Compound, Symmetry, System, Functional, Result
Ag2SnTe2S, Cc, -, DFT (r2SCAN), theoretical density 5.74 g/cm³; decomposition energy ΔEd (compound minus competing phases) 46 meV/atom; cohesive energy (E_coh) 2.92 eV atom⁻¹
Sr4Nb3O10, I4/mmm, -, DFT (r2SCAN), theoretical density 5.61 g/cm³; decomposition energy ΔEd (compound minus competing phases) 11 meV/atom; cohesive energy (E_coh) 6.30 eV atom⁻¹; electronic density of states at the Fermi level N(EF) 0.24 per eV per atom
In₂GeTe₄, I4̄, -, r2SCAN+rVV10, theoretical density 5.33 g/cm³; decomposition energy ΔEd (compound minus competing phases) 111 meV/atom; cohesive energy (E_coh) 2.98 eV atom⁻¹
Ti3Ge, P63/mmc, -, DFT (PBEsol), theoretical density 5.79 g/cm³; decomposition energy ΔEd (compound minus competing phases) 49 meV/atom; electronic density of states at the Fermi level N(EF) 0.89 per eV per atom
ZnIn₂SnO₆ (zinc indium tin oxide), Ibca, -, DFT (r2SCAN), theoretical density 6.83 g/cm³; decomposition energy ΔEd (compound minus competing phases) 29 meV/atom; cohesive energy (E_coh) 4.41 eV atom⁻¹
Ti₈ON₃, Cmmm, -, DFT (r2SCAN), theoretical density 4.98 g/cm³; decomposition energy ΔEd (compound minus competing phases) 8 meV/atom; cohesive energy (E_coh) 6.14 eV atom⁻¹; electronic density of states at the Fermi level N(EF) 0.45 per eV per atom
GdCuO₂ (gadolinium copper oxide), R3̄m, -, r2SCAN+U, theoretical density 6.54 g/cm³; decomposition energy ΔEd (compound minus competing phases) 19 meV/atom
Al₄CdSb₄S, R3m, -, r2SCAN+rVV10, theoretical density 4.33 g/cm³; decomposition energy ΔEd (compound minus competing phases) 16 meV/atom; cohesive energy (E_coh) 3.42 eV atom⁻¹
thortveitite-type indium digermanate, C2/m, spin-unpolarized, DFT (r2SCAN), theoretical density 5.65 g/cm³; cohesive energy (E_coh) 4.75 eV atom⁻¹
ScSe₂ (scandium selenide), C2/m, -, DFT (r2SCAN), theoretical density 4.59 g/cm³; decomposition energy ΔEd (compound minus competing phases) 58 meV/atom; cohesive energy (E_coh) 4.61 eV atom⁻¹
Ta₃Ti₅Ra₃NaO₂₁, Cmc2₁, -, DFT (r2SCAN), theoretical density 7.01 g/cm³; decomposition energy ΔEd (compound minus competing phases) 19 meV/atom; cohesive energy (E_coh) 6.65 eV atom⁻¹
ZrWMo, Imma, -, DFT (r2SCAN), theoretical density 11.19 g/cm³; decomposition energy ΔEd (compound minus competing phases) 4 meV/atom; cohesive energy (E_coh) 6.55 eV atom⁻¹; electronic density of states at the Fermi level N(EF) 0.46 per eV per atom